Computed values

r²SCAN gives Mg2CuTeO6 (P1) a theoretical widest band gap in the vicinity of the Fermi level of 1.097 eV and a theoretical E_LUMO − E_HOMO of 1.097 eV. r2SCAN+rVV10 gives the (001) face of Fe3Pt4Ni2 (C2/m) (film thickness 7.6 Å) a D(E) averaged from about 0.2 eV below to about 0.2 eV above E_F of 0.671 states/eV per atom, a spin polarization around the Fermi energy of -58.77 % and a largest atomic spin magnetic moment of 3.482 Bohr magnetons. r2SCAN+SOC predicts that a neutral V_{La} center in La2Rh3Ge (R-3m) (24 atoms per supercell, pure elements as reference) (remark: doubtful: it includes the strain energy of another functional's geometry) has a defect formation enthalpy ΔH_f of 1.47 eV. LDA predicts that the (11-20) face of Ti2Mo3 (R-3m) (film thickness 8.8 Å) (remark: doubtful: it includes the strain energy of another functional's geometry) has an E_surf of 2.77 J/m2. PET-MAD-S 1.6 (machine-learned potential) gives the (0001) face of Ti4Al3 (P63/m) (film thickness 11.2 Å) an E_surf of 1.81 J/m2. PET-OMat-S (machine-learned potential) predicts that Ti2Co2NiSi4 (P-3m1) has a formation enthalpy of -0.53 eV atom⁻¹. HSE06 predicts that IrNi7GeSi7 (Pm) has a formation enthalpy of -0.54 eV atom⁻¹. HSE12s gives a neutral C_{i} center in Nb3Zn (Pm-3n) (32 atoms/cell) a D(E) averaged from about 0.4 eV below to about 0.4 eV above E_F of 0.836 states/eV per atom.